Simulation summary

DFT (LDA) predicts that Bi2RuFeO6 (Pmm2) (remark: doubtful: it includes the strain energy of another functional's geometry) has a formation energy from the elements of -1.29 eV atom⁻¹. PET-OMat-S (machine-learned potential) predicts that InZr2Hf (Fm-3m) (remark: without LO-TO splitting) has a maximum zone-center phonon frequency (no LO-TO splitting) of 166 1/cm. DFT-PBEsol gives PdCo8Fe3 (P2/m) (-2% biaxial strain in the (010) plane) a maximum first-shell bond length around palladium of 2.547 Å and a strain perpendicular to the (010) plane of 2.536 %. PBEsol0 predicts that TiZrHf2O8 (P-42m) (+1.5% uniaxial strain along [100]) has a theoretical minimum vertical band gap of 5.879 eV. PET-MAD-S 1.6 (machine-learned potential) gives InCu2Ag (F-43m) (remark: without LO-TO splitting) a maximum zone-center phonon frequency (no LO-TO splitting) of 173 1/cm. MACE-MPA-0 (machine-learned potential) gives MnV2Si (Fm-3m) a cell volume per atom of 12.0 Å³ per atom. DFT (LDA) gives MoTa2VSi8 (P4/mmm) a crystallographic density Dx of 7.543 g/cm^3, a nearest-neighbor distance averaged over all atoms of 2.573 Å, a unit cell dimension a of 3.188 Å, a c of 15.89 Å and a mean bond length between the Ta site and its 10 nearest neighbours of 2.658 Å. DFT-PBE gives TiZrSi2 (Pmc21) (+2% uniaxial strain along [001], other dimensions held) an electronic density of states near the Fermi level (within about 0.2 eV) of 0.322 states/eV per atom.